1. gas-phase dissociative electron attachment e⁻ + Sr(C5Me5)2 → Sr(C5Me5)⁻ + C5Me5: PBE0-D3(BJ)//ωB97X-D3(BJ) (remark: not checked against measurements) thermochemical onset at 0 K 2.54 eV
2. the gas-phase dissociative electron attachment e⁻ + AlCl2(OMe) → AlCl2 + OCH3⁻: r2SCAN-D4//ωB97X-D3(BJ) (remark: not checked against measurements) thermochemical onset at 0 K 3.14 eV
3. amorphous SiO2 with 4.1×10¹⁴ OH/cm², reaction O-H* + HfCp(NMe2)3 → O-Hf(C5H5)(NMe2)2* + HNMe2 (HfCp(NMe2)3 = (cyclopentadienyl)tris(dimethylamido)hafnium) at a full inhibitor layer of bis(dimethylamino)dimethylsilane (bound by SiMe2(NMe2)2 + H* → SiC4H12N* + C2H7N; 2.1 per nm²), less one molecule per cell,, 1.45 nm² cell, gas at 10 Pa: transition-state theory on rev-vdW-DF2//r2SCAN+rVV10 (remark: not checked against measurements; one patch of a glass that a learned potential made; the reference layer relaxed to a lower form; the slab has a lower form; with estimated vibrations) log10 of the net turnover frequency in s⁻¹ at 150 °C, neglecting competing reactions 3.4, log10 of the net turnover frequency in s⁻¹ at 250 °C, neglecting competing reactions 2.2, log10 of the net turnover frequency in s⁻¹ at 350 °C, neglecting competing reactions 1.4
4. amorphous InGaZnO4 cooled from the melt at 270 K/ps, O atom (of a hydroxyl; neighbours In at 2.16 Å (which has 6 O), In at 2.25 Å (6 O), Zn at 2.26 Å (5 O), Zn at 2.45 Å (5 O); H at 0.969 Å; 0.97 Å from the defect) at interstitial H (charge +1; as a hydroxyl; nearest metals In at 2.5 Å, Zn at 2.5 Å, Zn at 2.7 Å, Zn at 2.7 Å and In at 2.7 Å): HSE06 ΔSCF on r2SCAN geometries (remark: a learned potential made the glass; without the cell's charged background, about 0.2 eV higher per unit of positive charge) O 1s XPS binding energy shift vs. the mean over O atoms in the defect-free film 1.49 eV
5. shorted FeCAP made of (001)-oriented Pca21 Hf0.5Zr0.5O2 and (111)-oriented, titanium-terminated TiN electrodes, 8 cation planes thick, ordered alloy, at +2% biaxial strain, rock-salt TiN strained to fit the film, abrupt single-domain model, polarization counted from cubic fluorite: HSE06 band edges on the r2SCAN+rVV10 line-up (remark: this method missed its lab check; a band edge is near the Fermi level in r2SCAN+rVV10, so carriers may spill into the film) conduction-band offset from the electrode Fermi level (P away from the interface) 1.18 eV, electron Schottky barrier height with polarization pointing toward the interface 0.68 eV, hole Schottky barrier height with polarization pointing away from the interface 4.57 eV, hole barrier height for polarization directed toward the interface 5.07 eV
6. AlN, Zr–vacancy complex (ZrAl–VN), in its lowest form at each charge: DD-r2SCAN (remark: not checked against measurements) minimum eigenvalue of the elastic dipole tensor P(q = -1), electron chemical potential at the VBM (positive for a defect that expands the host) 2.4 eV, intermediate principal value of the elastic dipole tensor (positive = expansive) for charge state -1, Fermi level at the VBM 12.9 eV, highest elastic dipole principal value for the defect with charge -1, Fermi level at the top of the valence band (expansion positive) 17.5 eV
7. clean α-Al2O3(0001), ligand transfer O* + NbF5 → O-NbF4* + F*, which hands F to a top Al atom (originally bonded to 3 O), 1.37 nm² cell: transition-state theory on ωB97M-V//r2SCAN+rVV10 (remark: not checked against measurements; a higher saddle may lie on the way) log10 of the unimolecular rate constant in s⁻¹ at 150 °C, adsorbed state to transition state 11.8, log10 of the unimolecular rate constant in s⁻¹ at 250 °C, adsorbed state to transition state 12.1
8. gas-phase reaction TiCl3(OiPr) → TiCl3(OH) + propene: ωB97M(2)//PBE0-D3(BJ) (remark: not checked against measurements) reaction enthalpy ΔHr at T = 298 K 97.5 kJ mol⁻¹
9. monoclinic ZrO2 (space group P21/c, #14), Os dopant on a Zr site (OsZr), net spin 2 μB at charge 0 and 1 μB at charge -1: hybrid DFT (HSE06) ΔQ (0/-1) 1.48 amu^½ Å, max. atomic displacement, 0/-1 0.15 Å
10. isolated system of one neutral calcium atom and one neutral krypton atom, lowest electronic state found, positive if the Kr end is positive: scalar-relativistic r2SCAN dipole moment μ at an interatomic distance of 0.6 Å -1.42 D, dipole moment μ at an interatomic distance of 0.7 Å -0.99 D, dipole moment μ at an interatomic distance of 0.8 Å -0.68 D, dipole moment μ at an interatomic distance of 0.9 Å -0.38 D, dipole moment μ at an interatomic distance of 1 Å 0.65 D, dipole moment μ at an interatomic distance of 1.1 Å 0.67 D
11. amorphous Ta2O5 with 4.7×10¹⁴ OH/cm², inhibitor layer of trimethoxy(propyl)silane (bound by Si(nPr)(OMe)3 + H* → SiC5H13O2* + CH4O), 1.27 nm² cell, 0.8 molecules per nm²: r2SCAN+rVV10 (remark: one patch of a glass that a learned potential made; the slab has a lower form) covered area fraction (van der Waals spheres) 0.36, maximum opening diameter 7.2 Å, mean molecular height above the surface, measured to the topmost atom 3.0 Å
12. amorphous indium gallium zinc oxide with an atomic ratio of In:Ga:Zn = 3:2:1, In atom (bonded to 6 O; 2.84 Å from the defect) at interstitial H (charge -1; as a hydroxyl; nearest metals Ga at 2.3 Å, Zn at 2.5 Å, Ga at 2.6 Å, In at 2.8 Å and In at 2.8 Å): DFT (r2SCAN) (remark: such values missed their lab check, which had only other elements; a learned potential made the glass; metals trap two of the electrons, and in HSE06 such forms are almost never as stable as charge +1; includes a lasting rearrangement of the glass) C_Q(¹¹⁵In) 254 MHz, quadrupolar asymmetry 0.63
13. adsorbed HCOOH on W(110): RPBE//rev-vdW-DF2 (remark: the same calculation in rev-vdW-DF2 missed its lab check) Ead (negative = bound) -0.78 eV, formation energy relative to H2O(g), CH4(g) and H2(g) 1.36 eV
14. an adlayer of NH2 on Al-terminated Al3Ta(110), 1.4 nm² cell: rev-vdW-DF2 (remark: not checked against measurements; the surface itself rearranges) average formation energy per adsorbate at a coverage of 8.6 nm⁻², relative to gas-phase NH3 and H2 -0.84 eV, average formation energy per adsorbate at a coverage of 11.5 nm⁻², relative to gas-phase NH3 and H2 -0.74 eV, average formation energy per adsorbate at a coverage of 12.9 nm⁻², relative to gas-phase NH3 and H2 -0.67 eV
15. MoO2I2* + H* → MoO2I* + HI* on Mo(321): r2SCAN+rVV10//rev-vdW-DF2 (remark: this method puts whole depositions too far uphill) reaction energy for separately adsorbed reactants and products 2.53 eV
16. hydroxylated monoclinic HfO2(-111) surface (2.3 terminal OH/nm², 2.3 bridging OH/nm²), O atom (in C6H15O3Si; bonded to C and Si) of the adsorbed product of the step O-H* + Si(OEt)4 → O-Si(OEt)3* + EtOH, coverage 0.76 per nm²: PBEsol ΔSCF on r2SCAN+rVV10 geometries (remark: not checked against measurements; the product may have lower forms) O 1s core-level shift relative to O bonded to C and Si in gas-phase TEOS -1.14 eV
17. amorphous indium gallium zinc oxide with an atomic ratio of In:Ga:Zn = 3:1:1, O atom (bonded to 1 In and 3 Zn; 3.70 Å from the defect) at an O vacancy holding two H (charge 0; as two H on metals; the missing O was bonded to 2 In and 2 Zn; nearest metals Zn at 1.9 Å, In at 2.2 Å, Zn at 2.5 Å, In at 2.5 Å and Zn at 3.0 Å): LAK on r2SCAN geometries (remark: such values missed their lab check; a learned potential made the glass) electric quadrupole coupling constant C_Q of the O-17 nucleus 1.14 MHz
18. InP(100)-(2×2), ending in P dimers with one H each, band of the P-H stretch of PH bonded to two In and P (4 modes per cell), 1.4 nm² cell: rev-vdW-DF2 (remark: not checked against measurements) IIR per cell (E ⊥ surface) 13 km/mol
19. H3O⁺-assisted hydrolysis of TaO(OH)2–OTaO(OH)2 (a cluster mimicking Ta2O5) at the Ta–O bond in water, 6 further explicit waters, etchant at 1 mol/L, hydrolysis: ωB97M-V/SMD//B3LYP-D4 (remark: this method missed its lab check; the metal has fewer neighbors than in many solids, so may react far more easily than its film; the metal may hold too few waters; ωB97M-V's barriers on metals are below measured ones; forms with a further bridge, which can be much lower, were left out) Gibbs energy of activation at 25 °C taken as the largest increase from the reactants or any preceding minimum 104.3 kJ mol⁻¹, base-10 logarithm of the per-bond Eyring rate in s⁻¹ at 25 °C and an etchant concentration of 1 mol L⁻¹ -5.5
20. Si(001)-(2×1):H with one C atom in the nearest like top-layer position not directly bonded to the reaction site, which is itself not part of the H coverage, reaction SiH2Cl2(g) → SiH2Cl* + Cl* (dissociative adsorption) at the two atoms of one dimer (bare Si and bare Si), 2.36 nm² cell: r2SCAN+rVV10 (remark: not checked against measurements) energy of adsorption before reaction, with negative values for bound states -0.42 eV, energy of reaction, from isolated reactants to product -2.39 eV
21. a-In-Zn-O (cation ratio In:Zn = 1:3), O atom (neighbours Zn at 1.95 Å (which has 4 O), Zn at 2.13 Å (4 O), In at 2.18 Å (5 O), In at 2.30 Å (6 O); 2.21 Å from the defect) at an O vacancy (charge +2; the missing O was bonded to 1 In and 4 Zn; nearest metals Zn at 2.0 Å, Zn at 2.0 Å, In at 2.3 Å, Zn at 2.8 Å and Zn at 2.9 Å): r2SCAN with a full core hole (remark: such values missed their lab check; a learned potential made the glass) O K-edge XAS onset shift vs. the same atom in the defect-free structure 0.19 eV, shift in the center of gravity of the O K-edge absorption relative to the same atom without the defect 0.08 eV
22. amorphous indium gallium zinc oxide with an atomic ratio of In:Ga:Zn = 3:1:2, O atom (bonded to 3 In; 3.38 Å from the defect) at interstitial H (charge +1; as a hydroxyl; nearest metals Ga at 2.4 Å, In at 2.6 Å, In at 2.6 Å, Zn at 2.7 Å and In at 2.8 Å): DFT (r2SCAN) (remark: such values missed their lab check; a learned potential made the glass) electric quadrupole coupling constant C_Q of the O-17 nucleus 5.78 MHz, quadrupolar asymmetry 0.44
23. gaseous HfCpH2⁻, anion of: (cyclopentadienyl)dihydridohafnium: ωB97M-V//ωB97X-D3(BJ) (remark: a ground state's spin is unsure) ground-state spin multiplicity (2S + 1) 1
24. Ge, Mn on a lattice site (MnGe), net spin 4 μB at charge -1 and 5 μB at charge -2: hybrid DFT (HSE06) (remark: such energies were too low in their lab check) classical (Franck-Condon) emission energy for radiative electron capture at charge -1 0.35 eV, vertical absorption energy for exciting an electron from the defect at charge -2 to the conduction band 0.46 eV, Eem for hole capture at q = -2 (vertical, if radiative) 0.33 eV, vertical photoionisation energy for hole release from charge state -1 0.44 eV